Ga2O3 in the amorphous state, Ga atom (bonded to 4 O; 3.79 Å from the defect) at an O vacancy (charge +2; the missing O was bonded to 3 Ga; nearest metals Ga at 2.2 Å, Ga at 2.3 Å, Ga at 2.7 Å, Ga at 3.3 Å and Ga at 3.8 Å)
functional: LAK on r2SCAN geometries
remark: such values missed their lab check; a learned potential made the glass
⁷¹Ga quadrupole coupling constant (C_Q): 30.3 MHz

amorphous indium-gallium oxide (1:1 In:Ga), Ga atom (bonded to 5 O at 1.88 to 1.94 Å), undefected host, quenched structure no. 3
functional: r2SCAN meta-GGA
remark: such values missed their lab check; a learned potential made the glass
⁷¹Ga quadrupole coupling constant (C_Q): 9.3 MHz
asymmetry ηQ of the quadrupole coupling tensor: 0.16

InGaZnO4 in the amorphous state, Ga atom (bonded to 5 O; to 6 O without the defect; 2.34 Å from the defect) at an O vacancy (charge +2; the missing O was bonded to 2 In and 2 Ga; nearest metals Ga at 2.2 Å, In at 2.3 Å, Ga at 2.3 Å, In at 2.7 Å and Zn at 3.0 Å)
functional: r2SCAN meta-GGA
remark: such values missed their lab check; a learned potential made the glass; includes a lasting rearrangement of the glass
⁷¹Ga quadrupole coupling constant (C_Q): 17.7 MHz
asymmetry ηQ of the quadrupole coupling tensor: 0.65

amorphous InGaZnO_x (In/Ga/Zn molar ratio 1/4/1), Ga atom (bonded to 4 O; 2.77 Å from the defect) at an O vacancy holding one H (charge -1; as H on metal; the missing O was bonded to 1 In and 2 Ga; nearest metals Ga at 1.5 Å, In at 1.6 Å, Ga at 2.3 Å, Ga at 3.3 Å and Zn at 3.6 Å)
functional: HSE06 on r2SCAN geometries
remark: such values missed their lab check; a learned potential made the glass; metals trap two of the electrons, and in HSE06 such forms are almost never as stable as charge +1
⁷¹Ga quadrupole coupling constant (C_Q): 16.8 MHz

amorphous InGaZnO_x (In/Ga/Zn molar ratio 3/1/2), Ga atom (bonded to 4 O; 3.64 Å from the defect) at interstitial H (charge -1; as H on metal; nearest metals Zn at 1.8 Å, In at 1.9 Å, In at 2.8 Å, Zn at 3.1 Å and Ga at 3.3 Å)
functional: LAK on r2SCAN geometries
remark: such values missed their lab check; a learned potential made the glass; usually not the lowest form at this charge
⁷¹Ga quadrupole coupling constant (C_Q): 25.4 MHz

amorphous InGaZnO_x (In/Ga/Zn molar ratio 1/3/2), Ga atom (bonded to 4 O; 3.30 Å from the defect) at an O vacancy holding one H (charge -1; as H on metal; the missing O was bonded to 3 Ga; nearest metals Ga at 1.4 Å, In at 2.1 Å, Zn at 2.4 Å, Ga at 3.3 Å and Ga at 3.4 Å)
functional: LAK on r2SCAN geometries
remark: such values missed their lab check; a learned potential made the glass; metals trap two of the electrons, and in HSE06 such forms are almost never as stable as charge +1
⁷¹Ga quadrupole coupling constant (C_Q): -13.5 MHz

amorphous gallium-zinc oxide (2:1 Ga:Zn), Ga atom (bonded to 4 O and 1 H; to 5 O without the defect; 1.79 Å from the defect) at an O vacancy holding one H (charge +1; as H on metal; the missing O was bonded to 3 Ga; nearest metals Ga at 1.8 Å, Ga at 2.0 Å, Ga at 2.3 Å, Zn at 3.2 Å and Ga at 3.3 Å)
functional: LAK on r2SCAN geometries
remark: such values missed their lab check; a learned potential made the glass
⁷¹Ga quadrupole coupling constant (C_Q): 18.0 MHz

amorphous InGaZnO_x (In/Ga/Zn molar ratio 5/1/6), Ga atom (neighbours O at 1.81, 1.82 and 1.84 Å; H at 1.65 Å; nearest metal In at 3.10 Å; 1.65 Å from the defect) at an O vacancy holding one H (charge +1; as H on metal; the missing O was bonded to 1 In, 1 Ga and 1 Zn; nearest metals Ga at 1.8 Å, In at 2.0 Å, Zn at 2.8 Å, In at 3.4 Å and Zn at 3.7 Å)
functional: HSE06 on r2SCAN geometries
remark: such values missed their lab check; a learned potential made the glass
⁷¹Ga quadrupole coupling constant (C_Q): 14.7 MHz
asymmetry ηQ of the quadrupole coupling tensor: 0.81

amorphous InGaZnO_x (In/Ga/Zn molar ratio 2/1/1), Ga atom (bonded to 4 O; 3.46 Å from the defect) at interstitial H (charge -1; as H on metal; nearest metals Zn at 1.5 Å, Ga at 2.1 Å, In at 2.6 Å, In at 3.2 Å and Ga at 3.5 Å)
functional: r2SCAN meta-GGA
remark: such values missed their lab check; a learned potential made the glass; usually not the lowest form at this charge
⁷¹Ga quadrupole coupling constant (C_Q): 34.5 MHz
asymmetry ηQ of the quadrupole coupling tensor: 0.05

amorphous gallium-zinc oxide (5:1 Ga:Zn), Ga atom (bonded to 4 O; 3.23 Å from the defect) at an O vacancy (charge 0; the missing O was bonded to 2 Ga and 2 Zn; nearest metals Zn at 1.6 Å, Ga at 1.6 Å, Zn at 2.2 Å, Ga at 2.3 Å and Ga at 3.2 Å)
functional: HSE06 on r2SCAN geometries
remark: such values missed their lab check; a learned potential made the glass
⁷¹Ga quadrupole coupling constant (C_Q): 11.5 MHz

amorphous InGaZnO_x (In/Ga/Zn molar ratio 2/3/1), Ga atom (bonded to 4 O; 3.52 Å from the defect) at an O vacancy holding two H (charge +2; as one H on metal and a hydroxyl; the missing O was bonded to 1 In and 2 Ga; nearest metals Ga at 2.0 Å, In at 2.0 Å, Ga at 2.5 Å, Zn at 3.5 Å and Ga at 3.5 Å)
functional: HSE06 on r2SCAN geometries
remark: such values missed their lab check; a learned potential made the glass
⁷¹Ga quadrupole coupling constant (C_Q): 10.1 MHz

amorphous In-Ga oxide (In:Ga = 1:5), Ga atom (neighbours O at 1.83, 1.84 and 1.85 Å; H at 1.63 Å; nearest metal Ga at 2.75 Å; 1.63 Å from the defect) at an O vacancy holding one H (charge +1; as H on metal; the missing O was bonded to 3 Ga; nearest metals Ga at 1.8 Å, Ga at 1.8 Å, Ga at 2.2 Å, Ga at 3.5 Å and Ga at 3.9 Å)
functional: r2SCAN meta-GGA
remark: such values missed their lab check; a learned potential made the glass; the sign means little, as η is near 1
⁷¹Ga quadrupole coupling constant (C_Q): -18.2 MHz
asymmetry ηQ of the quadrupole coupling tensor: 0.99

amorphous In-Ga oxide (In:Ga = 1:2), Ga atom (bonded to 4 O at 1.83 to 1.91 Å), defect-free, quenched sample 2
functional: LAK on r2SCAN geometries
remark: such values missed their lab check; a learned potential made the glass
⁷¹Ga quadrupole coupling constant (C_Q): -15.5 MHz

amorphous InGaZnO_x (In/Ga/Zn molar ratio 3/1/1), Ga atom (bonded to 5 O; 3.28 Å from the defect) at an O vacancy holding one H (charge +1; as H on metal; the missing O was bonded to 3 In; nearest metals In at 2.1 Å, In at 2.1 Å, In at 2.1 Å, Ga at 3.5 Å and In at 3.8 Å)
functional: HSE06 on r2SCAN geometries
remark: such values missed their lab check; a learned potential made the glass
⁷¹Ga quadrupole coupling constant (C_Q): 16.7 MHz

amorphous gallium-zinc oxide (1:2 Ga:Zn), Ga atom (bonded to 4 O; 3.80 Å from the defect) (the higher in coupling of 2 such) at an O vacancy holding one H (charge -1; as H on metal; the missing O was bonded to 4 Zn; nearest metals Zn at 1.6 Å, Zn at 1.8 Å, Zn at 1.9 Å, Zn at 2.1 Å and Zn at 2.9 Å)
functional: HSE06 on r2SCAN geometries
remark: such values missed their lab check; a learned potential made the glass; it may ionize in a larger cell; metals trap two of the electrons, and in HSE06 such forms are almost never as stable as charge +1
⁷¹Ga quadrupole coupling constant (C_Q): 14.0 MHz

amorphous InGaZnO_x (In/Ga/Zn molar ratio 3/2/1), Ga atom (bonded to 5 O; to 6 O without the defect; 2.06 Å from the defect) at an O vacancy (charge 0; the missing O was bonded to 3 In and 1 Ga; nearest metals In at 1.4 Å, Ga at 2.1 Å, In at 2.3 Å, In at 2.6 Å and Zn at 3.3 Å)
functional: r2SCAN meta-GGA
remark: such values missed their lab check; a learned potential made the glass; it may ionize in a larger cell
⁷¹Ga quadrupole coupling constant (C_Q): 9.3 MHz
asymmetry ηQ of the quadrupole coupling tensor: 0.40